Compound	Symmetry	Method	Result
monoclinic NaNi2(SeO4)2(OH)·H2O	Cm	r2SCAN+U	quadrupole coupling size (Ni) 22.4 MHz; highest NQR line (Ni) 12.1 MHz
VS	P63/mmc	r²SCAN	quadrupole coupling size (S) 1.20 MHz; highest NQR line (S) 0.643 MHz
tetragonal Hf2Zr3Zn	P4/mmm	r²SCAN	quadrupole coupling size (Zn) 5.49 MHz; highest NQR line (Zn) 1.65 MHz
BaLaSb2Se6	P21/c	r2SCAN+rVV10	quadrupole coupling size (La) 23.6 MHz; highest NQR line (La) 4.54 MHz
orthorhombic SrNiAl4	Pmma	r²SCAN	quadrupole coupling size (Ni) 6.04 MHz; highest NQR line (Ni) 3.39 MHz
ZnInON	Pmc21	r²SCAN	quadrupole coupling size (In) 304 MHz; highest NQR line (In) 48.9 MHz; field gradient Vzz (O) 1.36 ×10²¹ V/m²; field gradient's asymmetry (O) 0.39; quadrupole coupling size (O) 0.841 MHz; highest NQR line (O) 0.245 MHz
monoclinic C14H14Cl2N2O4Pt	C2/c	r2SCAN+rVV10	quadrupole coupling size (Cl) 39.5 MHz; highest NQR line (Cl) 19.8 MHz
LaPdSn3	Cmmm	r²SCAN	quadrupole coupling size (Pd) 54.8 MHz; highest NQR line (Pd) 16.3 MHz